| crystal | symmetry | functional | result |
|---|---|---|---|
| W3Ge2Si4 | #21 | DFT-PBEsol | Hill shear modulus 138.9 GPa; VRH Young's modulus 343.8 GPa; VRH Poisson's ratio 0.237; vL (polycrystal) 6.116 km/s; transverse acoustic velocity vT in polycrystalline form 3.588 km/s; ΘD (elastic) 493.3 K |
| Ag2SnSeTe2 | #36 | DFT-PBEsol | Hill shear modulus 12.46 GPa; VRH Young's modulus 34.33 GPa; VRH Poisson's ratio 0.378; vL (polycrystal) 3.232 km/s; transverse acoustic velocity vT in polycrystalline form 1.433 km/s; ΘD (elastic) 154.1 K |
| ZrRuIr6 | #123 | MACE-MPA-0 (machine-learned potential) | Hill shear modulus 179.5 GPa; VRH Young's modulus 453.9 GPa; c11 565.7 GPa; c12 161.7 GPa; c13 228.7 GPa; c33 520.8 GPa |
| Zn5Se4Te | #160 | SevenNet-0 (machine-learned potential) | Hill shear modulus 19.08 GPa; VRH Young's modulus 51.22 GPa; c11 84.98 GPa; c12 41.63 GPa; c13 35.02 GPa; c33 93.33 GPa |
| SrAsH | R3m | PET-OMat-S (machine-learned potential) | Hill shear modulus 18.83 GPa; VRH Young's modulus 47.44 GPa; c11 58.82 GPa; c12 23.51 GPa; c13 21.13 GPa; c33 48.54 GPa |
| NdTeSe2O | #129 | SevenNet-l3i5 (machine-learned potential) | Hill shear modulus 21.39 GPa; VRH Young's modulus 57.22 GPa; c11 106.4 GPa; c12 59.37 GPa; c13 31.76 GPa; c33 81.91 GPa |
| HfMoC | P31m | PET-OMat-S (machine-learned potential) | Hill shear modulus 95.15 GPa; VRH Young's modulus 250.0 GPa; c11 344.4 GPa; c12 147.0 GPa; c13 172.8 GPa; c33 342.2 GPa |
| InGa3Al2N6 | #25 | PET-OMAD-S+D3(BJ) (machine-learned potential) | Hill shear modulus 90.53 GPa; VRH Young's modulus 233.0 GPa; VRH Poisson's ratio 0.287; Vickers hardness (empirical model) 13.67 GPa; vL (polycrystal) 7.372 km/s; transverse acoustic velocity vT in polycrystalline form 4.031 km/s |
| chalcopyrite CuInS2 | - | DFT-r2SCAN | Hill shear modulus 27.24 GPa; VRH Young's modulus 72.80 GPa; c11 95.12 GPa; c12 63.39 GPa; c13 63.51 GPa; c33 95.38 GPa |
| Ag3Sn4 | R-3m | SevenNet-l3i5 (machine-learned potential) | Hill shear modulus 10.30 GPa; VRH Young's modulus 29.26 GPa; VRH Poisson's ratio 0.420; vL (polycrystal) 3.136 km/s; transverse acoustic velocity vT in polycrystalline form 1.163 km/s; ΘD (elastic) 134.6 K |
| MnPtO3 | R-3 | CHGNet 0.3.0 (machine-learned potential) | Hill shear modulus 31.96 GPa; VRH Young's modulus 87.59 GPa; VRH Poisson's ratio 0.370; vL (polycrystal) 4.325 km/s; transverse acoustic velocity vT in polycrystalline form 1.964 km/s; ΘD (elastic) 288.4 K |
| Hf2PdAg3 | #99 | PET-OMAD-S (machine-learned potential) | Hill shear modulus 31.27 GPa; VRH Young's modulus 87.10 GPa; c11 150.8 GPa; c12 149.1 GPa; c13 98.00 GPa; c33 231.1 GPa |